DFT results

gold diantimonide (#205) | r2SCAN | density: 9.58 g/cm³ | cohesive energy: 2.90 eV/atom | states at Fermi level: 0.423 per eV per atom [measured: density = 9.98 g/cm³ (aurostibite, synthetic)]